Calculated properties

| Crystal | System | Theory | Remark | Distance from the attacked Si to the leaving C [Å] | Distance from the attacked Si to the molecule's Cl [Å] | Distance from the molecule's Cl to the transferred H [Å] | Distance from the leaving C to the transferred H [Å] |
|---|---|---|---|---|---|---|---|
| amorphous SiCN:H with a hydrogen content of 21 at.% (simulation cell Si46N32C26H28) | reaction Si-C + HCl → Si-Cl + H-C of one molecule with one Si-C bond, at one 1.94 Å bond picked for a low transition state, with the attacked Si bonded to 2 N and 2 C, and the leaving C to 4 Si at angles of 85°, 91° and 134° to the bond, with the molecule beside it, before it reacts | r2SCAN+rVV10 | the glass is a bond-switching model | 1.93 | 3.63 | 1.36 | 3.58 |